## gas-phase reaction Co(acac)(C4H6) → Co(acac) + butadiene, C4H6: butadiene, acac: acetylacetonato
PBE0-D3(BJ) results
remark: not checked against measurements; a ground state's spin is unsure
bond strength as the dissociation enthalpy at T = 298 K: 201.7 kJ mol⁻¹
reaction entropy change at 298 K, 1 bar: 188 J/(mol K)

## the gas-phase reaction RuCp(SiH3)(CO)2 → RuCp(CO)2 + SiH3
r²SCAN-D4//PBE0-D3(BJ) results
remark: not checked against measurements
bond strength as the dissociation enthalpy at T = 298 K: 290.4 kJ mol⁻¹

## gas-phase reaction SiCl3(OCH2CF3) → SiCl3 + OCH2CF3
ωB97M(2)//PBE0-D3(BJ) results
remark: not checked against measurements
bond strength as the dissociation enthalpy at T = 298 K: 493.3 kJ mol⁻¹

## gas-phase reaction Hf(CH2Ph)(NMe2)3 → Hf(NMe2)3 + CH2Ph
ωB97M-V//PBE0-D3(BJ) results
remark: not checked against measurements
bond strength as the dissociation enthalpy at T = 298 K: 307.9 kJ mol⁻¹
Gibbs free energy of reaction at 298 K and 1 bar: 250 kJ mol⁻¹
Gibbs free energy of reaction at 500 K and 1 bar: 209 kJ mol⁻¹
Gibbs free energy of reaction at 700 K and 1 bar: 167 kJ mol⁻¹